We ran MACE-MPA-0+D3(BJ) (machine-learned potential) on AlIrBaO6 (P312) and found that its lowest zone-centre optic mode frequency (negative when imaginary) is 80.54 cm-1.
When GaAgSc (P63/mmc) is calculated with PET-MAD-S 1.6 (machine-learned potential), the lowest zone-centre optic mode frequency (negative when imaginary) is -42.33 cm-1.
We ran rigid-ion Morse (force field) on MgBaO2 (P4/nmm) and found that its lowest zone-centre optic mode frequency (negative when imaginary) is 63.02 cm-1.
We ran PET-OMat-S (machine-learned potential) on ordered Tl2S0.5Se0.5 (C2/m) and found that its lowest zone-centre optic mode frequency (negative when imaginary) is 15.30 cm-1.
When Rb2GeClBr3 (Immm) is calculated with PET-OMat-S (machine-learned potential), the lowest zone-centre optic mode frequency (negative when imaginary) is -120.3 cm-1.
We ran PBEsol on Al2InBAs4 (R3m) and found that its lowest zone-centre optic mode frequency (negative when imaginary) is 41.38 cm-1.
We ran MACE-MPA-0 (machine-learned potential) on PdTaTiHf (P4mm) and found that its lowest zone-centre optic mode frequency (negative when imaginary) is 109.5 cm-1.
When ScHfP2 (I41/amd) is calculated with PET-OMat-S (machine-learned potential), the lowest zone-centre optic mode frequency (negative when imaginary) is 88.96 cm-1.
When SrRbSb (P4/nmm) is calculated with PBEsol, the lowest zone-centre optic mode frequency (negative when imaginary) is 30.10 cm-1.
When AuIrHf4 (P4/mmm) is calculated with PBEsol, the lowest zone-centre optic mode frequency (negative when imaginary) is 64.60 cm-1.
We ran MACE-MPA-0 (machine-learned potential) on Al2Pt3Nb (P4/mmm) and found that its lowest zone-centre optic mode frequency (negative when imaginary) is 51.61 cm-1.
When Al5Co4Rh (P4/mmm) is calculated with PBEsol, the lowest zone-centre optic mode frequency (negative when imaginary) is 98.79 cm-1.
We ran PBEsol on InPdBa (P213) and found that its lowest zone-centre optic mode frequency (negative when imaginary) is 37.68 cm-1.
When SnRhZrLi (F-43m) is calculated with PET-OMAD-S (machine-learned potential), the lowest zone-centre optic mode frequency (negative when imaginary) is 162.1 cm-1.
When Al2ScYN4 (R3m) is calculated with PET-OMat-S (machine-learned potential), the lowest zone-centre optic mode frequency (negative when imaginary) is 125.9 cm-1.
We ran MACE-MPA-0 (machine-learned potential) on SnCdPb3S5 (R3m) and found that its lowest zone-centre optic mode frequency (negative when imaginary) is 28.30 cm-1.
When Ni2LaMgAs2 (P-3m1) is calculated with SevenNet-l3i5 (machine-learned potential), the lowest zone-centre optic mode frequency (negative when imaginary) is 88.99 cm-1.
When Cu2BaSb2Se6 (P-1) is calculated with PET-OMat-S (machine-learned potential), the lowest zone-centre optic mode frequency (negative when imaginary) is 29.31 cm-1.
We ran PBEsol on ScIn2N3 (P-3m1) and found that its lowest zone-centre optic mode frequency (negative when imaginary) is 107.5 cm-1.
When Mn2Ca2P2N (C2/m) is calculated with PBEsol, the lowest zone-centre optic mode frequency (negative when imaginary) is 168.1 cm-1.
We ran PBEsol on CaMg4La5 (P4/mmm) and found that its lowest zone-centre optic mode frequency (negative when imaginary) is 40.52 cm-1.
When Co3NiCu3 (Imm2) is calculated with r²SCAN, the lowest zone-centre optic mode frequency (negative when imaginary) is 79.16 cm-1.
When CuPt3Y2 (P63/mmc) is calculated with SevenNet-l3i5 (machine-learned potential), the lowest zone-centre optic mode frequency (negative when imaginary) is 12.15 cm-1.
When Sn2SrSe3 (P-3m1) is calculated with PBEsol, the lowest zone-centre optic mode frequency (negative when imaginary) is 47.48 cm-1.